Simulation summary

crystal	symmetry	theory	remark	result
tetragonal Co$_5$Si	P4/mmm	HISS	doubtful: the cells may be in different spin or electronic states, so their differences needn't come from the stated change	total magnetic moment per atom 1.3 μ_B/atom
tetragonal YCaCu$_2$NaS$_4$	P$\bar{4}$2m	DFT (r2SCAN)	-	volume 24 A^3/atom